Relaxed structures from a DFT study of Rh(C2H4)2(acac) adsorbed on Rh(100)

They can include metastable forms and reference structures, such as a clean host or a free molecule. Learned potentials proposed many of the starting structures, and made any amorphous part.

A slab (C9H15O2Rh126), relaxed in rev-vdW-DF2 with the first 75 atoms held:
152
Lattice="13.4753 0 0 0 13.4753 0 0 0 25" pbc="T T F"
Rh 0 0 6
Rh 2.695 0 6
Rh 5.39 0 6
Rh 8.085 0 6
Rh 10.78 0 6
Rh 0 2.695 6
Rh 2.695 2.695 6
Rh 5.39 2.695 6
Rh 8.085 2.695 6
Rh 10.78 2.695 6
Rh 0 5.39 6
Rh 2.695 5.39 6
Rh 5.39 5.39 6
Rh 8.085 5.39 6
Rh 10.78 5.39 6
Rh 0 8.085 6
Rh 2.695 8.085 6
Rh 5.39 8.085 6
Rh 8.085 8.085 6
Rh 10.78 8.085 6
Rh 0 10.78 6
Rh 2.695 10.78 6
Rh 5.39 10.78 6
Rh 8.085 10.78 6
Rh 10.78 10.78 6
Rh 1.348 1.348 7.906
Rh 4.043 1.348 7.906
Rh 6.738 1.348 7.906
Rh 9.433 1.348 7.906
Rh 12.128 1.348 7.906
Rh 1.348 4.043 7.906
Rh 4.043 4.043 7.906
Rh 6.738 4.043 7.906
Rh 9.433 4.043 7.906
Rh 12.128 4.043 7.906
Rh 1.348 6.738 7.906
Rh 4.043 6.738 7.906
Rh 6.738 6.738 7.906
Rh 9.433 6.738 7.906
Rh 12.128 6.738 7.906
Rh 1.348 9.433 7.906
Rh 4.043 9.433 7.906
Rh 6.738 9.433 7.906
Rh 9.433 9.433 7.906
Rh 12.128 9.433 7.906
Rh 1.348 12.128 7.906
Rh 4.043 12.128 7.906
Rh 6.738 12.128 7.906
Rh 9.433 12.128 7.906
Rh 12.128 12.128 7.906
Rh 0 0 9.811
Rh 2.695 0 9.811
Rh 5.39 0 9.811
Rh 8.085 0 9.811
Rh 10.78 0 9.811
Rh 0 2.695 9.811
Rh 2.695 2.695 9.811
Rh 5.39 2.695 9.811
Rh 8.085 2.695 9.811
Rh 10.78 2.695 9.811
Rh 0 5.39 9.811
Rh 2.695 5.39 9.811
Rh 5.39 5.39 9.811
Rh 8.085 5.39 9.811
Rh 10.78 5.39 9.811
Rh 0 8.085 9.811
Rh 2.695 8.085 9.811
Rh 5.39 8.085 9.811
Rh 8.085 8.085 9.811
Rh 10.78 8.085 9.811
Rh 0 10.78 9.811
Rh 2.695 10.78 9.811
Rh 5.39 10.78 9.811
Rh 8.085 10.78 9.811
Rh 10.78 10.78 9.811
Rh 4.04 1.346 11.727
Rh 9.437 1.347 11.719
Rh 12.133 1.346 11.726
Rh 1.349 1.35 11.728
Rh 6.735 1.351 11.719
Rh 1.348 4.042 11.73
Rh 4.04 4.045 11.728
Rh 6.735 4.038 11.719
Rh 9.438 4.04 11.715
Rh 12.134 4.043 11.726
Rh 1.35 6.733 11.726
Rh 6.734 6.734 11.725
Rh 9.435 6.748 11.731
Rh 12.118 6.746 11.745
Rh 4.055 6.751 11.748
Rh 1.345 9.43 11.715
Rh 4.044 9.43 11.736
Rh 6.734 9.435 11.725
Rh 12.117 9.429 11.736
Rh 1.351 12.131 11.721
Rh 4.053 12.117 11.743
Rh 6.735 12.127 11.734
Rh 9.424 12.123 11.741
Rh 12.119 12.119 11.746
Rh 9.429 9.453 11.774
Rh 8.088 0.037 13.541
Rh 5.392 5.366 13.549
Rh 8.095 5.357 13.533
Rh 0.033 10.774 13.54
Rh 2.684 10.779 13.546
Rh 0.005 -0.001 13.555
Rh 5.391 0.024 13.55
Rh 10.786 0.027 13.55
Rh 0 2.694 13.558
Rh 2.699 2.695 13.556
Rh 5.391 2.695 13.556
Rh 8.087 2.697 13.551
Rh 10.779 2.7 13.551
Rh 0.003 5.391 13.558
Rh 2.695 5.393 13.556
Rh 10.784 5.373 13.554
Rh 8.1 8.032 13.571
Rh 0.012 8.083 13.558
Rh 2.679 8.087 13.551
Rh 10.797 8.063 13.604
Rh 8.09 10.836 13.626
Rh 2.694 13.471 13.555
Rh 5.396 8.061 13.667
Rh 5.382 10.804 13.653
Rh 10.795 10.754 13.664
H 11.151 11.668 15.214
O 7.595 8.021 15.553
C 6.226 8.134 15.644
C 5.549 9.419 15.623
O 7.497 10.907 15.594
C 6.148 10.747 15.655
Rh 9.155 9.424 15.866
C 10.943 10.693 15.863
H 4.537 9.385 16.034
H 11.857 10.152 16.123
H 5.999 6.051 16.155
H 10.094 6.923 16.225
H 5.773 12.812 16.153
H 4.541 7.042 16.47
C 5.639 7.034 16.502
H 4.389 11.724 16.48
C 5.483 11.807 16.506
C 10.28 7.864 16.755
H 9.349 11.859 16.791
H 11.339 8.105 16.882
C 10.028 11.008 16.908
H 5.966 7.167 17.55
H 5.83 11.703 17.551
C 9.323 8.334 17.694
H 8.401 7.77 17.846
H 10.304 10.77 17.938
H 9.631 8.943 18.545

A slab (C9H15O2Rh126), relaxed in rev-vdW-DF2 with the first 75 atoms held:
152
Lattice="13.4753 0 0 0 13.4753 0 0 0 25" pbc="T T F"
Rh 0 0 6
Rh 2.695 0 6
Rh 5.39 0 6
Rh 8.085 0 6
Rh 10.78 0 6
Rh 0 2.695 6
Rh 2.695 2.695 6
Rh 5.39 2.695 6
Rh 8.085 2.695 6
Rh 10.78 2.695 6
Rh 0 5.39 6
Rh 2.695 5.39 6
Rh 5.39 5.39 6
Rh 8.085 5.39 6
Rh 10.78 5.39 6
Rh 0 8.085 6
Rh 2.695 8.085 6
Rh 5.39 8.085 6
Rh 8.085 8.085 6
Rh 10.78 8.085 6
Rh 0 10.78 6
Rh 2.695 10.78 6
Rh 5.39 10.78 6
Rh 8.085 10.78 6
Rh 10.78 10.78 6
Rh 1.348 1.348 7.906
Rh 4.043 1.348 7.906
Rh 6.738 1.348 7.906
Rh 9.433 1.348 7.906
Rh 12.128 1.348 7.906
Rh 1.348 4.043 7.906
Rh 4.043 4.043 7.906
Rh 6.738 4.043 7.906
Rh 9.433 4.043 7.906
Rh 12.128 4.043 7.906
Rh 1.348 6.738 7.906
Rh 4.043 6.738 7.906
Rh 6.738 6.738 7.906
Rh 9.433 6.738 7.906
Rh 12.128 6.738 7.906
Rh 1.348 9.433 7.906
Rh 4.043 9.433 7.906
Rh 6.738 9.433 7.906
Rh 9.433 9.433 7.906
Rh 12.128 9.433 7.906
Rh 1.348 12.128 7.906
Rh 4.043 12.128 7.906
Rh 6.738 12.128 7.906
Rh 9.433 12.128 7.906
Rh 12.128 12.128 7.906
Rh 0 0 9.811
Rh 2.695 0 9.811
Rh 5.39 0 9.811
Rh 8.085 0 9.811
Rh 10.78 0 9.811
Rh 0 2.695 9.811
Rh 2.695 2.695 9.811
Rh 5.39 2.695 9.811
Rh 8.085 2.695 9.811
Rh 10.78 2.695 9.811
Rh 0 5.39 9.811
Rh 2.695 5.39 9.811
Rh 5.39 5.39 9.811
Rh 8.085 5.39 9.811
Rh 10.78 5.39 9.811
Rh 0 8.085 9.811
Rh 2.695 8.085 9.811
Rh 5.39 8.085 9.811
Rh 8.085 8.085 9.811
Rh 10.78 8.085 9.811
Rh 0 10.78 9.811
Rh 2.695 10.78 9.811
Rh 5.39 10.78 9.811
Rh 8.085 10.78 9.811
Rh 10.78 10.78 9.811
Rh 1.351 1.344 11.725
Rh 6.735 1.343 11.726
Rh 4.03 1.36 11.748
Rh 9.442 1.356 11.745
Rh 12.126 1.358 11.73
Rh 1.351 4.044 11.725
Rh 4.041 4.04 11.736
Rh 6.74 4.04 11.715
Rh 9.443 4.039 11.736
Rh 1.35 6.737 11.734
Rh 4.032 6.727 11.743
Rh 6.734 6.741 11.721
Rh 9.441 6.729 11.746
Rh 12.137 6.733 11.741
Rh 1.35 9.437 11.719
Rh 4.045 9.431 11.727
Rh 6.736 9.435 11.728
Rh 9.428 9.431 11.726
Rh 12.123 9.432 11.719
Rh 1.35 12.123 11.719
Rh 4.045 12.13 11.728
Rh 6.737 12.127 11.73
Rh 9.426 12.128 11.726
Rh 12.123 12.125 11.715
Rh 12.131 4.062 11.774
Rh 5.401 5.389 13.547
Rh 8.052 5.383 13.54
Rh 13.472 8.122 13.541
Rh 13.465 13.442 13.533
Rh 2.693 13.451 13.549
Rh 5.39 0.003 13.556
Rh 8.083 0.001 13.558
Rh 13.461 2.642 13.571
Rh 5.406 2.696 13.551
Rh 8.073 2.692 13.558
Rh 10.763 2.673 13.604
Rh 13.47 5.445 13.626
Rh 2.695 8.109 13.551
Rh 5.391 8.081 13.555
Rh 8.08 8.084 13.555
Rh 10.774 8.112 13.55
Rh 2.694 10.78 13.556
Rh 5.386 10.78 13.556
Rh 8.086 10.779 13.558
Rh 10.782 10.785 13.551
Rh 13.474 10.782 13.551
Rh 10.776 13.458 13.554
Rh 2.689 2.671 13.666
Rh 2.702 5.413 13.653
Rh 10.766 5.364 13.664
H 10.408 6.273 15.218
O 0.491 2.628 15.553
C 1.859 2.742 15.643
C 2.535 4.029 15.622
O 0.584 5.513 15.595
C 1.933 5.356 15.655
Rh 12.404 4.027 15.866
C 10.615 5.296 15.865
H 3.546 3.996 16.035
H 9.701 4.755 16.122
H 2.092 0.659 16.153
H 11.465 1.524 16.212
H 2.306 7.421 16.152
C 2.449 1.643 16.501
H 3.546 1.654 16.47
H 3.69 6.334 16.483
C 2.595 6.417 16.507
C 11.276 2.463 16.745
H 12.208 6.459 16.799
H 10.216 2.703 16.868
C 11.528 5.608 16.912
H 2.12 1.775 17.549
H 2.247 6.313 17.551
C 12.228 2.931 17.689
H 13.15 2.366 17.843
H 11.251 5.367 17.941
H 11.916 3.536 18.541

A slab (C9H15O2Rh126), relaxed in rev-vdW-DF2 with the first 75 atoms held:
152
Lattice="13.4753 0 0 0 13.4753 0 0 0 25" pbc="T T F"
Rh 0 0 6
Rh 2.695 0 6
Rh 5.39 0 6
Rh 8.085 0 6
Rh 10.78 0 6
Rh 0 2.695 6
Rh 2.695 2.695 6
Rh 5.39 2.695 6
Rh 8.085 2.695 6
Rh 10.78 2.695 6
Rh 0 5.39 6
Rh 2.695 5.39 6
Rh 5.39 5.39 6
Rh 8.085 5.39 6
Rh 10.78 5.39 6
Rh 0 8.085 6
Rh 2.695 8.085 6
Rh 5.39 8.085 6
Rh 8.085 8.085 6
Rh 10.78 8.085 6
Rh 0 10.78 6
Rh 2.695 10.78 6
Rh 5.39 10.78 6
Rh 8.085 10.78 6
Rh 10.78 10.78 6
Rh 1.348 1.348 7.906
Rh 4.043 1.348 7.906
Rh 6.738 1.348 7.906
Rh 9.433 1.348 7.906
Rh 12.128 1.348 7.906
Rh 1.348 4.043 7.906
Rh 4.043 4.043 7.906
Rh 6.738 4.043 7.906
Rh 9.433 4.043 7.906
Rh 12.128 4.043 7.906
Rh 1.348 6.738 7.906
Rh 4.043 6.738 7.906
Rh 6.738 6.738 7.906
Rh 9.433 6.738 7.906
Rh 12.128 6.738 7.906
Rh 1.348 9.433 7.906
Rh 4.043 9.433 7.906
Rh 6.738 9.433 7.906
Rh 9.433 9.433 7.906
Rh 12.128 9.433 7.906
Rh 1.348 12.128 7.906
Rh 4.043 12.128 7.906
Rh 6.738 12.128 7.906
Rh 9.433 12.128 7.906
Rh 12.128 12.128 7.906
Rh 0 0 9.811
Rh 2.695 0 9.811
Rh 5.39 0 9.811
Rh 8.085 0 9.811
Rh 10.78 0 9.811
Rh 0 2.695 9.811
Rh 2.695 2.695 9.811
Rh 5.39 2.695 9.811
Rh 8.085 2.695 9.811
Rh 10.78 2.695 9.811
Rh 0 5.39 9.811
Rh 2.695 5.39 9.811
Rh 5.39 5.39 9.811
Rh 8.085 5.39 9.811
Rh 10.78 5.39 9.811
Rh 0 8.085 9.811
Rh 2.695 8.085 9.811
Rh 5.39 8.085 9.811
Rh 8.085 8.085 9.811
Rh 10.78 8.085 9.811
Rh 0 10.78 9.811
Rh 2.695 10.78 9.811
Rh 5.39 10.78 9.811
Rh 8.085 10.78 9.811
Rh 10.78 10.78 9.811
Rh 1.348 1.344 11.727
Rh 4.04 1.347 11.726
Rh 6.736 1.344 11.718
Rh 12.131 1.348 11.729
Rh 9.438 1.351 11.719
Rh 1.35 4.033 11.716
Rh 4.05 4.047 11.733
Rh 6.74 4.042 11.73
Rh 12.12 4.05 11.749
Rh 1.345 6.74 11.712
Rh 4.038 6.742 11.727
Rh 6.729 6.744 11.727
Rh 12.117 6.741 11.74
Rh 1.352 9.439 11.722
Rh 4.059 9.42 11.748
Rh 6.737 9.434 11.736
Rh 9.428 9.421 11.735
Rh 12.119 9.428 11.739
Rh 1.348 12.13 11.729
Rh 4.041 12.125 11.728
Rh 6.737 12.13 11.721
Rh 9.436 12.13 11.717
Rh 12.132 12.128 11.726
Rh 9.444 4.065 11.766
Rh 9.416 6.733 11.762
Rh 5.389 2.673 13.547
Rh 8.088 2.658 13.542
Rh 0.046 5.396 13.548
Rh 2.685 5.39 13.54
Rh 0.019 8.094 13.547
Rh 2.683 8.083 13.548
Rh 8.097 10.813 13.539
Rh 0.001 -0.001 13.558
Rh 2.699 0 13.556
Rh 5.391 0.002 13.556
Rh 8.086 0.001 13.551
Rh 0.007 2.689 13.555
Rh 2.694 2.7 13.553
Rh 10.786 2.671 13.56
Rh 8.064 5.341 13.6
Rh 5.361 5.374 13.622
Rh 8.108 8.124 13.612
Rh 10.777 8.12 13.584
Rh 0.002 10.78 13.556
Rh 2.694 10.777 13.555
Rh 5.391 10.808 13.552
Rh 10.785 10.797 13.554
Rh 10.778 13.473 13.554
Rh 10.788 5.377 13.694
Rh 5.386 8.118 13.677
H 12.104 5.726 14.918
O 7.412 5.318 15.538
C 6.069 5.502 15.626
C 5.503 6.851 15.616
O 7.59 8.143 15.575
C 6.239 8.103 15.674
C 11.205 5.782 15.799
H 11.643 7.942 15.792
Rh 9.253 6.544 15.884
H 4.491 6.903 16.025
H 6.025 10.207 16.093
H 5.684 3.45 16.171
H 11.375 4.905 16.43
C 11.185 7.114 16.363
H 4.298 4.548 16.452
C 5.392 4.463 16.496
H 4.576 9.234 16.504
C 5.674 9.24 16.496
H 11.319 7.237 17.446
H 5.719 4.592 17.545
H 6.045 9.16 17.534
H 8.571 4.633 17.623
C 9.198 5.514 17.774
C 8.633 6.787 17.932
H 7.548 6.916 17.917
H 10.202 5.313 18.153
H 9.192 7.597 18.404
